Calculated properties

r²SCAN+U+rVV10 gives Li$_4$Cr$_5$F$_{30}$ (space group P$\bar{1}$) an atomic volume of 11.3 Å3/atom.
DFT (PBEsol) predicts that BiRh$_2$Te$_3$ (space group Pc) has an atomic volume of 22.5 Å3/atom.
DFT (r2SCAN) gives Sn$_4$SbTe$_2$ (space group R3m) an atomic volume of 32.8 Å3/atom.
r²SCAN+rVV10 predicts that Ag1 Au11 Be6 O24 (space group P1̄, no. 2) has an atomic volume of 12.0 Å3/atom.